| formula | space group | system | theory | net atomic charge of Hg from Bader analysis, site nearest the fault plane [e] | shortest interatomic distance from Hg at the site adjacent to the fault plane (closest site) [Å] | mercury Bader net charge away from the fault (bulk-like site) [e] | shortest interatomic distance to Hg at a site far from the fault [Å] | defect relaxation volume away from the fault, in the bulk-like region [Å^3] |
|---|---|---|---|---|---|---|---|---|
| cadmium sulfide | #186 | Hg substituting for Cd at the I2 intrinsic stacking fault on (0001), defect charge of 0 | r²SCAN | 0.60 | 2.566 | 0.60 | 2.567 | 1.3 |